Computed values

Calculations on orthorhombic SrCuMnGe2 [F222, no. 22] (I-4m2 configuration) with HSEsol yield a theoretical electronic band gap of 0.00 eV.
With HISS, we obtain for Fe5CoRh2 [I4/mmm] (-1.5% biaxial strain in the (001) plane) a mean atomic volume of 12.8 Å³ per atom.
Calculations on rocksalt yttrium monoselenide [Fm-3m, no. 225] (+1.6% uniaxial strain parallel to [001]) with LDA yield a density of electronic states g(E) within roughly 0.2 eV on either side of the Fermi level of 0.485 states/eV per atom, a mean Fermi velocity ⟨vF⟩ of 8.499 10⁵ m/s, a total energy per atom referenced to zero strain of 3.769 meV per atom and a uniaxial stress (tension positive) of 3.302 GPa.
Calculations on cubic CoCuAs [F-43m, no. 216] with rSCAN (remark: doubtful: it includes the strain energy of another functional's geometry) yield an E_f of 0.14 eV per atom.
Calculations on rhombohedral Zr2AgGa3 [R-3m, no. 166] with HSE06 (remark: doubtful: it includes the strain energy of another functional's geometry) yield an E_f of -0.46 eV per atom.
With r²SCAN, we obtain for Al3Mo2Cu [P4/mmm] a mass density of 6.294 g/cm3, an avg. NN distance rNN of 2.632 Å, a unit-cell parameter a of 3.282 Å, a c-axis lattice parameter of 8.240 Å and a mean distance d_avg of the 14 nearest atoms from the Al site of 2.872 Å.
With rVV10, we obtain for trigonal HfWSe4 [P-3m1, no. 164] an elastic tensor component C44 of 15.69 GPa and a Poisson's ratio (Hill) of 0.228.
With HSE06, we obtain for monoclinic YFeIn [C2/m, no. 12] (4 GPa) (remark: doubtful: it relaxed to a cell whose proportions differ from the given one's by over 8%) a theoretical electronic band gap of 0.00 eV.
Calculations on trigonal NiAuAgIn2 [P3m1, no. 156] with PET-OMat-S (machine-learned potential) yield a bulk modulus K of 85 GPa.
Calculations on tetragonal HfCo2NiGe2 [P-4m2, no. 115] (constrained to the HfPd2NiGe2 lattice) with GGA-PBEsol yield an avg. NN distance rNN of 2.571 Å and a mean distance d_avg of the 9 nearest atoms from the Co site of 2.672 Å.
With r2SCAN+SOC, we obtain for cubic IrCu [Pm-3m, no. 221] a density of electronic states g(E) within roughly 0.2 eV on either side of the Fermi level of 0.906 states/eV per atom, a largest on-site spin moment of 0.709 μB and a magnitude of the largest atomic orbital magnetic moment of 0.162 μB.
With GGA-PBEsol, we obtain for tetragonal TiNi4Al5 [P4/mmm, no. 123] a mean atomic volume of 12.5 Å³ per atom.
With rVV10, we obtain for C4H12Br2CuN20 [P4nc] an E_f of -0.01 eV per atom.
With GGA-PBEsol, we obtain for hexagonal zinc sulphide a unit-cell parameter a of 3.781 Å, a c-axis lattice parameter of 6.206 Å, a mass density of 4.212 g/cm3, an avg. NN distance rNN of 2.318 Å, a smallest first-neighbour distance of zinc of 2.318 Å and a first-shell Zn bond distance (max.) of 2.322 Å. As measured, ZnS (P63mc) has a = 3.819, c = 6.246 Å (2H) and a density of 4.084 g/cm³ (wurtzite 2H, X-ray density).
Calculations on tetragonal LiInGeS4 [I-4, no. 82] with PBEsol+D3 yield a mean atomic volume of 22.4 Å³ per atom.
Calculations on cubic ZnAg3 [Pm-3m, no. 221] with GGA-PBEsol yield a mean atomic volume of 16.0 Å³ per atom.